First-principles data

Q: What does transition-state theory on r²SCAN+rVV10 give for the reaction O-H* + HfCp2Cl2 → O-Hf(C5H5)2Cl* + HCl (HfCp2Cl2 = dichlorobis(cyclopentadienyl)hafnium) on a-Ta2O5 (4.7 OH/nm²) (1.27 nm² cell, gas at 10 Pa) (remark: this method missed its lab check on sticking probabilities; one patch of a glass that a learned potential made; the slab has a lower form; with estimated vibrations)?
A: The Arrhenius activation energy of the surface reaction starting from the adsorbed state at 250 °C is 0.60 eV, the log10 of the pre-exponential factor for the reaction from the adsorbed state in s⁻¹ at 250 °C is 11.5, the base-10 logarithm of the unimolecular rate constant from the adsorbed state in s⁻¹ at 250 °C is 5.7, the log kb (base 10, backward reaction, s⁻¹) at 250 °C is 11.2 and the log10 of the probability of reaction per gas-surface collision at 250 °C is -0.1.

Q: What does transition-state theory on r²SCAN+rVV10 give for the reaction [CO2]H* + RuO4 → [CO2]ORuO2(OH)* at a full inhibitor layer of HCOOH (bound by HCOOH + NH2* → CHO2* + NH3; 4.3 per nm²) on a-Si3N4 surface bearing 4.3 NH2 groups and 4.3 NH groups per nm² (1.16 nm² cell, gas at 10 Pa) (remark: not checked against measurements; its edge-sharing tetrahedra may be unusually reactive; one patch of a glass that a learned potential made; the slab has a lower form; with estimated vibrations)?
A: The Arrhenius activation energy of the surface reaction starting from the adsorbed state at 250 °C is 0.58 eV, the log10 of the pre-exponential factor for the reaction from the adsorbed state in s⁻¹ at 250 °C is 11.1, the base-10 logarithm of the unimolecular rate constant from the adsorbed state in s⁻¹ at 250 °C is 5.5, the log kb (base 10, backward reaction, s⁻¹) at 250 °C is -10.5 and the log10 of the probability of reaction per gas-surface collision at 250 °C is -5.8.

Q: What does transition-state theory on r²SCAN+rVV10 give for the reaction MoO2Cl2 → MoO2Cl2* (between the inhibitors) at a full inhibitor layer of aniline (bound by aniline → C6H6N* + ½ H2; 4.5 per nm²) on pristine TiN(100) (1.78 nm² cell, gas at 10 Pa) (remark: not checked against measurements; from a constrained structure, not a true saddle; its electronic state is in doubt; the top may be a constrained point on the way into the layer; with estimated vibrations)?
A: The Arrhenius activation energy of the surface reaction starting from the adsorbed state at 400 °C is 1.16 eV, the log10 of the pre-exponential factor for the reaction from the adsorbed state in s⁻¹ at 400 °C is 12.2 and the base-10 logarithm of the unimolecular rate constant from the adsorbed state in s⁻¹ at 400 °C is 3.5.

Q: What does transition-state theory on HSE06-D3(BJ)//r²SCAN+rVV10 give for the reaction [C5H7O2]* + Ru(tmm)(CO)3 → [C5H7O2]Ru(tmm)(CO)2* + CO (Ru(tmm)(CO)3 = tricarbonyl(trimethylenemethane)ruthenium) at a full inhibitor layer of acetylacetone (enol) (bound by Hacac + OH* → C5H7O2* + H2O; 3.3 per nm²) on a-HfO2 (6.7 OH/nm²) (1.19 nm² cell, gas at 10 Pa) (remark: not checked against measurements; one patch of a glass that a learned potential made; with estimated vibrations)?
A: The Arrhenius activation energy of the surface reaction starting from the adsorbed state at 250 °C is 2.27 eV, the base-10 logarithm of the unimolecular rate constant from the adsorbed state in s⁻¹ at 250 °C is -8.7, the log kb (base 10, backward reaction, s⁻¹) at 250 °C is 9.2 and the log10 of the probability of reaction per gas-surface collision at 250 °C is -21.8.

Q: What does transition-state theory on optB88-vdW//r²SCAN+rVV10 give for the reaction nPrCOOH → C4H7O* + O* + H* (in which further bonds part too; nPrCOOH = butanoic acid) on W (110), bare (1.13 nm² cell, gas at 10 Pa) (remark: r2SCAN+rVV10 missed its lab check on sticking probabilities; the adsorbed molecule has a nearly broken bond; with estimated vibrations)?
A: The Arrhenius activation energy of the surface reaction starting from the adsorbed state at 250 °C is 0.52 eV and the base-10 logarithm of the unimolecular rate constant from the adsorbed state in s⁻¹ at 250 °C is 8.3.

Q: What does transition-state theory on rev-vdW-DF2//r²SCAN+rVV10 give for the reaction Hf(NMe2)4 → C8H23HfN4* + H* (by C-H scission; Hf(NMe2)4 = tetrakis(dimethylamido)hafnium) at a full inhibitor layer of pyrrole (bound by pyrrole → C4H4N* + ½ H2; 4.0 per nm²) on Cu (111), bare (1.48 nm² cell, gas at 10 Pa) (remark: not checked against measurements; the inhibitors move aside, over an unknown barrier; with estimated vibrations)?
A: The Arrhenius activation energy of the surface reaction starting from the adsorbed state at 250 °C is 0.96 eV, the base-10 logarithm of the unimolecular rate constant from the adsorbed state in s⁻¹ at 250 °C is 0.7, the log kb (base 10, backward reaction, s⁻¹) at 250 °C is 8.9 and the log10 of the probability of reaction per gas-surface collision at 250 °C is -12.3.

Q: What does transition-state theory on ωB97M-V//r²SCAN+rVV10 give for the reaction O-H* + GeH4 → O-GeH3* + H2 on a-Al2O3 (7.2 OH/nm²) (1.11 nm² cell, gas at 10 Pa) (remark: r2SCAN+rVV10 missed its lab check on sticking probabilities; a higher saddle may lie on the way; a lower path may exist; includes a surface proton's move; one patch of a glass that a learned potential made; other bonds change too; the slab has a lower form)?
A: The Arrhenius activation energy of the surface reaction starting from the adsorbed state at 250 °C is 1.82 eV and the base-10 logarithm of the unimolecular rate constant from the adsorbed state in s⁻¹ at 250 °C is -6.7.

Task: estimate the transition-state theory on optB88-vdW//r²SCAN+rVV10 result for the reaction HfCp(NMe2)3 → C11H22HfN3* + H* (by C-H scission; HfCp(NMe2)3 = (cyclopentadienyl)tris(dimethylamido)hafnium) at a full inhibitor layer of 3-hexyne (bound by hexyne → C6H9* + ½ H2; 3.2 per nm²) on Ru (0001), bare (1.57 nm² cell, gas at 10 Pa) (remark: not checked against measurements; with estimated vibrations).
Answer: Arrhenius activation energy of the surface reaction starting from the adsorbed state at 250 °C 1.84 eV, base-10 logarithm of the unimolecular rate constant from the adsorbed state in s⁻¹ at 250 °C -9.4 and log10 of the probability of reaction per gas-surface collision at 250 °C -19.6